When the third transition state in the aqueous cleavage of the Si-O bond of Si(OH)3-OH by water (4 further explicit waters, in pure water, associative path; at this point: Si-O breaks) is calculated with ωB97M-V/SMD//B3LYP-D4, the Si-O Wiberg bond order (bond to the leaving group) is 0.23, the net atomic charge of the silicon centre from intrinsic atomic orbitals is 1.90 e and the IAO atomic charge on the departing O atom is -0.74 e.
When an In atom (bonded to 6 O; to 5 O without the defect; 2.86 Å from the defect) at interstitial H (charge -1; as a hydroxyl; nearest metals Ga at 2.4 Å, Ga at 2.8 Å, Zn at 2.8 Å, In at 2.9 Å and In at 3.1 Å) in amorphous InGaZnO_x (In/Ga/Zn molar ratio 2/3/1) is calculated with LAK on r2SCAN geometries (remark: such values missed their lab check, which had only other elements; a learned potential made the glass; it may ionize in a larger cell; metals trap two of the electrons, and in HSE06 such forms are almost never as stable as charge +1; includes a lasting rearrangement of the glass), the C_Q(¹¹⁵In) is 82 MHz.